DFT results

DFT (PBE) predicts that InAl2As3 (Cm) has a mean electron effective mass of 0.08 m_e.